Calculated properties

Task: estimate the PET-OMat-S (machine-learned potential) result for CoNiSi (space group F-43m) (on the lattice of PtNiSi).
Answer: lowest zone-centre optic mode frequency (negative when imaginary) 163.5 1/cm

Task: estimate the PET-OMAD-S+D3(BJ) (machine-learned potential) result for Mg2CdZnTe4 (space group No. 156).
Answer: lowest zone-centre optic mode frequency (negative when imaginary) 24.74 1/cm